compound; space group; case; functional; remark; result
Nb2SSeTe2; P3m1, #156; constrained to the Mo2SSeTe2 lattice; rVV10; -; mean density of states in a window of roughly ±0.4 eV centred on EF 0.919 states/eV per atom
W2CoIr; Pmma; -2.25% biaxial strain in the (010) plane; r2SCAN meta-GGA; -; "mean density of states in a window of roughly ±0.4 eV centred on EF 0.715 states/eV per atom; strain-induced change in total energy 29.56 meV per atom; mean biaxial stress (tension positive) -15.07 GPa"
NbVPt14; Imm2; -; DFT (PBEsol); -; "mean density of states in a window of roughly ±0.4 eV centred on EF 1.212 states/eV per atom; spin polarization P close to the Fermi level 6.29 %; largest local magnetic moment (spin contribution) 0.556 μ_B"
In4Sn4Bi3Sb; P-43m; at 0.5 GPa; DFT (PBEsol); doubtful; mean density of states in a window of roughly ±0.4 eV centred on EF 0.315 states/eV per atom
Sr4In2Cu6Sn3Ge5; Fmm2, #42; -; HSE06 hybrid DFT; -; mean density of states in a window of roughly ±0.4 eV centred on EF 0.222 states/eV per atom
Zr6IrBiSb; P-62c, #190; -; r2SCAN meta-GGA; -; "mean density of states in a window of roughly ±0.4 eV centred on EF 0.741 states/eV per atom; energy per atom referenced to the P-6 atomic arrangement 3.496 meV per atom"
Ag2CuSnTe4; Ama2, #40; -; r2SCAN meta-GGA; -; "mean density of states in a window of roughly ±0.4 eV centred on EF 0.463 states/eV per atom; energy per atom referenced to the I-42m atomic arrangement -0.200 meV per atom"
Ca2V2Ni11Pd; I4/mmm; at 4 GPa; DFT (PBEsol); -; mean density of states in a window of roughly ±0.4 eV centred on EF 0.869 states/eV per atom
La3YSc2O6; C2/m; -1% uniaxial strain along [001]; optPBE-vdW; -; mean density of states in a window of roughly ±0.4 eV centred on EF 0.354 states/eV per atom
Ti2V4MoWSi4; Cm, #8; -; HSE06 hybrid DFT; -; mean density of states in a window of roughly ±0.4 eV centred on EF 0.467 states/eV per atom
Lu4Co2Sn5; C2/m, #12; -; DFT (PBEsol); -; mean density of states in a window of roughly ±0.4 eV centred on EF 0.601 states/eV per atom
Ta3Ge; I-4, #82; +3% isotropic strain within the (001) plane; BEEF-vdW; -; mean density of states in a window of roughly ±0.4 eV centred on EF 0.679 states/eV per atom